With HSE06, we obtain for a film with its surfaces parallel to the (10-10) planes of Hf2 In1 Ni4 Zn1 (thickness of about 7 Å, with substitution of the outermost Ni by Pd) a computed E_gap of 0.00 eV. With PET-OMat-S+D3(BJ) (machine-learned potential), we obtain for Bi_Ge in Ge1 Li2 S4 Zn1 (Pc, No. 7) (site fraction 1/4) a substitution energy E_sub of 1.83 eV. Calculations on a film with its surfaces parallel to the (100) planes of Ni1 Rb2 Sb2 (thickness t ≈ 7 Å (ordered-cell indices)) with HSE12 yield an electron affinity (EA) of 1.63 eV. With PBEsol, we obtain for a (100) film of YFe4Ge2 (about 7 Å thick, with Si for the outermost Ge) a DOS within ~0.2 eV of EF of 0.947 states/eV per atom, a spin polarization near the Fermi level of -17.76 % and a largest single-site spin moment (m_max) of 2.003 μB. With r²SCAN+D3(BJ), we obtain for a nanosheet of Br1 Te1 Y1 (Pmmn, No. 59) (number of layers: 1) a cleaving energy of 0.21 J m⁻². Calculations on La5P4S (I4/mmm) with r2SCAN yield a volume of 27.5 A^3/atom. With TM, we obtain for the (11-20) surface of Ni2CuAl2 (P3m1) (7.9 Å film) a DOS within ~0.2 eV of EF of 0.546 states/eV per atom. With vdW-DF-cx, we obtain for Mn2FeAl (Fm-3m) (remark: not the ground state) a DOS within ~0.4 eV of EF of 1.104 states/eV per atom, a spin polarization near the Fermi level of 28.13 % and a largest single-site spin moment (m_max) of 2.545 μB.